Calculated properties

compound  symmetry  theory  average volume per atom [Å³/atom]
Cd3Pb2SeTe4  Cm, #8  PET-MAD-S 1.6 (machine-learned potential)  37
MnFe4Co2Pd  P4/mmm  GGA-PBEsol  12